Simulation summary

amorphous HfO2 on amorphous In3GaZn2O8, O atom (bonded to 3 Hf at 2.06 to 2.18 Å; 2.5 Å from the defect's centre; 0.8 Å into the amorphous HfO2 from the interface) at N on O's site with added H (charge 0; 0.9 Å into the amorphous In3GaZn2O8 from the interface) in a stack / PBEsol ΔSCF on HSE06 geometries (remark: atoms' shifts narrowly missed their lab check; one small model of the interface) / ΔBE (O 1s, same atom, with defect minus without) -0.02 eV / O 1s binding-energy shift excluding final-state screening, vs. the same atom with no defect -0.01 eV / final-state relaxation contribution to the O 1s BE shift vs. the same atom with no defect -0.01 eV
hydroxylated monoclinic HfO2(001), with 7.6 bridging OH per nm², O atom (bonded to C, and to Hf of the surface) of intact adsorbed acetic acid, coverage 0.95 per nm² / PBEsol ΔSCF on r2SCAN+rVV10 geometries (remark: not checked against measurements; at best metastable, as a reacted form is lower) / O 1s XPS chemical shift referenced to the O atom bonded to C in the free AcOH molecule -0.40 eV
SiO2 on polar-face GaN, O atom (bonded to 1 Si at 1.60 Å and 1 Ga at 1.80 Å with an angle of 119°; 5.8 Å from the defect's centre; 1.1 Å into the amorphous SiO2 from the interface at the Ga face (0001) of GaN) at an O vacancy with added H (charge +1; 0.9 Å into the amorphous SiO2 from the interface at the Ga face (0001) of GaN) in a stack / r2SCAN ΔSCF on HSE06 geometries (remark: atoms' shifts narrowly missed their lab check; one small model of the interface) / ΔBE(O 1s) vs. the interior mean of defect-free amorphous SiO2 -1.21 eV
In-Ga-O in the amorphous phase (In:Ga at. ratio 1:1), O atom (neighbours Ga at 1.90 Å (which has 4 O), Ga at 1.93 Å (4 O), Ga at 1.98 Å (5 O); 2.38 Å from the defect) at an O vacancy (charge 0; the missing O was bonded to 3 Ga; nearest metals Ga at 1.5 Å, Ga at 1.6 Å, Ga at 2.4 Å, In at 3.4 Å and Ga at 3.4 Å) / r2SCAN ΔSCF (remark: not checked against measurements; a learned potential made the glass) / XPS chemical shift ΔE_b of the O 1s level relative to its mean in the defect-free film 0.68 eV
all-amorphous Al2O3-on-InGaZnO4 stack, O atom (bonded to 3 Al at 1.77 to 1.95 Å; 2.9 Å from the defect's centre; 2.7 Å into the amorphous Al2O3 from the interface) at an O vacancy with added S (charge 0; 5.3 Å into the amorphous Al2O3 from the interface) in a stack / r2SCAN ΔSCF on HSE06 geometries (remark: atoms' shifts narrowly missed their lab check; one small model of the interface) / ΔBE(O 1s) vs. the interior mean of defect-free amorphous Al2O3 -0.38 eV
amorphous Al2O3 on amorphous InGa3Zn2O8, O atom (bonded to 1 H at 0.98 Å, 1 Ga at 1.85 Å and 1 Zn at 2.00 Å; bonded to the added H; 1.6 Å into the amorphous InGa3Zn2O8 from the interface) at a Ga vacancy with added H (charge 0; 1.5 Å into the amorphous InGa3Zn2O8 from the interface) in a stack / PBEsol ΔSCF on HSE06 geometries (remark: atoms' shifts narrowly missed their lab check; one small model of the interface; includes a wider rearrangement of the stack; atoms move off their sites) / ΔBE (O 1s, same atom, with defect minus without) 1.05 eV / O 1s binding-energy shift excluding final-state screening, vs. the same atom with no defect 0.41 eV / final-state relaxation contribution to the O 1s BE shift vs. the same atom with no defect 0.64 eV
bare Si(100), with buckled dimers (p(2×2)), O atom (in O4Ru; bonded to Ru, and to Si of the surface; O-Ru 2.04 Å, O-surface Si 1.60 Å; one of 2 alike) of reacted RuO4 (inserted into a surface Si-Si bond), coverage 0.85 per nm² / r2SCAN ΔSCF on r2SCAN+rVV10 geometries (remark: not checked against measurements; other products may be lower) / O 1s XPS chemical shift referenced to the O atom bonded to Ru in the free RuO4 molecule -4.54 eV / ΔBE_initial(O 1s) vs. O bonded to Ru in RuO4(g) -2.52 eV / electronic relaxation part of the oxygen 1s XPS shift, referenced to O attached to Ru in RuO4 vapour -2.02 eV
Al2O3/As-terminated In0.5Ga0.5As(001), O atom (bonded to 3 Al at 1.77 to 1.87 Å; 2.7 Å from the defect's centre; 2.2 Å into the amorphous Al2O3 from the interface) at an O vacancy with added F (charge +1; 0.9 Å into the amorphous Al2O3 from the interface) in a stack / HSE06 ΔSCF (remark: atoms' shifts narrowly missed their lab check; one small model of the interface; the alloy is an ordered stand-in) / ΔBE(O 1s) vs. the interior mean of defect-free amorphous Al2O3 0.94 eV
SiO2 on (001)-oriented Si with 1.5% compressive biaxial strain applied, O atom (bonded to 2 Si at 1.60 to 1.71 Å with an angle of 140°; 3.0 Å from the defect's centre; 1.8 Å into the amorphous SiO2 from the interface) at interstitial O (charge -1; spin moment 1 μB; 4.1 Å into the amorphous SiO2 from the interface) in a stack / PBEsol ΔSCF on HSE06 geometries (remark: atoms' shifts narrowly missed their lab check; one small model of the interface; the mean of any spin-split line; includes a wider rearrangement of the stack; atoms move off their sites; a lower structure may be missing; not converged with the cell's size) / ΔBE(O 1s) vs. the interior mean of defect-free amorphous SiO2 -1.94 eV
all-amorphous HfO2-on-Al2O3 stack, O atom (bonded to 3 Al at 1.76 to 1.79 Å; 4.6 Å from the defect's centre; 3.4 Å into the amorphous Al2O3 from the interface) at an O vacancy (charge 0; 5.1 Å into the amorphous Al2O3 from the interface) in a stack / PBEsol ΔSCF on HSE06 geometries (remark: atoms' shifts narrowly missed their lab check; one small model of the interface) / ΔBE(O 1s) vs. the interior mean of defect-free amorphous Al2O3 -0.18 eV / initial-state term of the O 1s XPS chemical shift, measured from the mean peak position within the amorphous Al2O3 layer of the model without the defect -0.46 eV / final-state relaxation component of the oxygen 1s photoemission shift from the average line inside the amorphous Al2O3 before the defect is introduced 0.28 eV
sandwich of non-crystalline Ta2O5 between TiN(001) slabs (oxygen content raised by 5.2 atoms per nm²), O atom (bonded to 1 Ti at 1.84 Å and 1 Ta at 1.92 Å with an angle of 153°; 3.5 Å from the defect's centre; 2.0 Å into the amorphous Ta2O5 from the electrode's outer plane) at interstitial H (2.4 Å into the amorphous Ta2O5 from the electrode's outer plane) in a stack / r2SCAN ΔSCF (remark: atoms' shifts narrowly missed their lab check; one small model of the interface) / ΔBE (O 1s, same atom, with defect minus without) 0.35 eV
1L WSe2 covered by amorphous HfO2, O atom (bonded to 3 Hf at 1.98 to 2.18 Å; 5.1 Å from the defect's centre; 3.3 Å into the amorphous HfO2 from the interface) at a Se vacancy with added 2 F (charge -1; spin moment 1 μB; 1.3 Å into the monolayer WSe2 from the interface) in a stack / r2SCAN ΔSCF on HSE06+D3(BJ) geometries (remark: atoms' shifts narrowly missed their lab check; one small model of the interface; the mean of any spin-split line) / ΔBE(O 1s) vs. the interior mean of defect-free amorphous HfO2 -0.11 eV
α-cristobalite SiO2(101) with 2.4 OSiMe3 and 2.4 OH per nm², O atom (in a molecule with no bond to the surface; bonded to P; accepting an H bond from O) of intact adsorbed BuPO3H2, coverage 0.61 per nm² / PBEsol ΔSCF on r2SCAN+rVV10 geometries (remark: not checked against measurements; one of several forms of this termination) / core-level O 1s binding-energy shift (relative to O bonded to P in gaseous BuPO3H2) -0.94 eV
amorphous InGaZnO_x (In/Ga/Zn molar ratio 3/2/1), O atom (neighbours Ga at 1.88 Å (which has 4 O), Ga at 1.90 Å (5 O), In at 2.41 Å (6 O), In at 2.43 Å (5 O); 2.47 Å from the defect) at interstitial H (charge -1; as H on metal; nearest metals In at 1.8 Å, Ga at 1.9 Å, Ga at 2.3 Å, In at 2.6 Å and Ga at 3.7 Å) / LAK ΔSCF on r2SCAN geometries (remark: not checked against measurements; a learned potential made the glass; usually not the lowest form at this charge; includes a lasting rearrangement of the glass; without the cell's charged background, about 0.2 eV higher per unit of positive charge) / XPS chemical shift ΔE_b of the O 1s level relative to its mean in the defect-free film 0.18 eV
α-SnO in P4/nmm, Na on Sn's site, charge -1, atom: O with 3 Sn at 2.13 to 2.16 Å and 1 Na at 2.30 Å, 2.3 Å from the defect / r2SCAN ΔSCF (remark: such values missed their lab check) / O 1s binding energy shift with respect to the pristine bulk -0.50 eV / initial-state component of the oxygen 1s XPS chemical shift, referenced to the defect-free host -0.68 eV / final-state contribution to the O 1s core-level shift relative to the perfect crystal 0.18 eV
sandwich of non-crystalline HfO2 between TaN(001) slabs (oxygen content raised by 4.8 atoms per nm²), O atom (bonded to 1 Hf at 1.98 Å and 3 Ta at 2.06 to 2.49 Å; 1.1 Å from the defect's centre; 1.2 Å outside the electrode's outer plane) at an N vacancy (0.3 Å outside the electrode's outer plane) in a stack / LAK ΔSCF on r2SCAN geometries (remark: atoms' shifts narrowly missed their lab check; one small model of the interface; the stack has a lower, rebuilt form; includes a wider rearrangement of the stack; atoms move off their sites) / ΔBE (O 1s, same atom, with defect minus without) 0.84 eV
Cl/Ge(100)-(2×1) (1 ML, one Cl per dimer atom), O atom (in O4Ru; bonded to Ru, and to Ge of the surface; one of 2 alike) of reacted RuO4 (inserted into a surface bond), adsorbate coverage of 0.78 per nm² / r2SCAN ΔSCF on r2SCAN+rVV10 geometries (remark: not checked against measurements; other products may be lower; less sure, as electrons probably drifted into a level that the hole pulls down) / O 1s XPS chemical shift referenced to the O atom bonded to Ru in the free RuO4 molecule -3.31 eV / electronic relaxation part of the oxygen 1s XPS shift, referenced to O attached to Ru in RuO4 vapour -2.29 eV
In-Ga-O in the amorphous phase (In:Ga at. ratio 2:1), O atom (neighbours Ga at 1.88 Å (which has 4 O), In at 2.10 Å (5 O), In at 2.12 Å (5 O); 3.07 Å from the defect) at an O vacancy holding one H (charge -1; as H on metal; the missing O was bonded to 2 In and 1 Ga; nearest metals Ga at 1.9 Å, In at 2.2 Å, In at 2.3 Å, In at 3.0 Å and In at 3.6 Å) / HSE06 ΔSCF on r2SCAN geometries (remark: not checked against measurements; a learned potential made the glass; it may ionize in a larger cell; metals trap two of the electrons, and in HSE06 such forms are almost never as stable as charge +1; includes a lasting rearrangement of the glass; without the cell's charged background, about 0.2 eV higher per unit of positive charge) / XPS chemical shift ΔE_b of the O 1s level relative to its mean in the defect-free film -0.01 eV
distorted cubic TaN(100) without adsorbates, O atom (bonded to C and Ti, and to Ta of the surface; one of 4 alike) of intact adsorbed Ti(OiPr)4, adsorbate coverage of 0.65 per nm² / PBEsol ΔSCF on r2SCAN+rVV10 geometries (remark: not checked against measurements; the thin slab distorts; the surface is metastable, as it has a lower form; the slab is probably too thin, so it may be 0.4 eV off; the hole is probably overscreened in this small cell) / core-level O 1s binding-energy shift (relative to O bonded to C and Ti in gaseous Ti(OiPr)4, after adding the adsorbate-free surface's work function) -0.74 eV
pristine bixbyite-type In2O3(111), O atom (in HO2; bonded to H and O, and to In of the surface) of reacted H2O2 (split into HO2 (on In) and H (on O)), adsorbate coverage of 0.56 per nm² / HSE06 ΔSCF on r2SCAN+rVV10 geometries (remark: not checked against measurements; other products may be lower; less sure, as electrons probably drifted into a level that the hole pulls down) / O 1s binding energy shift relative to the O atom bonded to H and O in gas-phase H2O2 -1.62 eV
bare β-Ga2O3(010), O atom (bonded to H and C, and to Ga of the surface; donating an H bond to O) of intact adsorbed EtOH, coverage 0.73 per nm² / HSE06 ΔSCF on r2SCAN+rVV10 geometries (remark: not checked against measurements; the surface is metastable, as it has a lower form) / O 1s XPS binding-energy shift relative to O bonded to H and C in gaseous ethanol 0.00 eV
periclase (magnesium oxide), Pd substituting for Mg, charge +2, atom: O with 1 Pd at 2.03 Å and 5 Mg at 2.14 to 2.25 Å, 2.0 Å from the defect / HSE06 ΔSCF on r2SCAN geometries (remark: such values missed their lab check) / O 1s binding energy shift with respect to the pristine bulk 1.54 eV
amorphous In-Ga-Zn oxide (In:Ga:Zn = 4:2:3), O atom (of those within 4 Å) whose 1s level changes most at interstitial H (charge -1) / HSE06 ΔSCF on r2SCAN geometries (remark: not checked against measurements; a learned potential made the glass; without the cell's charged background, about 0.2 eV higher per unit of positive charge; some sites include a lasting rearrangement of the glass; most sites probably have a lower form) / site-averaged O 1s CLS (24 sites, site BE minus mean O BE in the defect-free film) -0.35 eV / shift in O 1s core-electron binding energy (ΔCEBE) from the O average of the film without defects, minimum of 24 sites -1.22 eV / O 1s BE shift vs. the defect-free film's O mean (highest of 24 sites) 0.60 eV
SiO2 on Si0.5Ge0.5(001) strained to Si, O atom (bonded to 2 Si at 1.62 Å with an angle of 128°; 2.5 Å from the defect's centre; 3.6 Å into the amorphous SiO2 from the interface) at interstitial H (charge 0; spin moment 1 μB; 1.8 Å into the amorphous SiO2 from the interface) in a stack / PBEsol ΔSCF on HSE06 geometries (remark: atoms' shifts narrowly missed their lab check; one small model of the interface; the alloy is an ordered stand-in; the mean of any spin-split line) / ΔBE(O 1s) vs. the interior mean of defect-free amorphous SiO2 -0.43 eV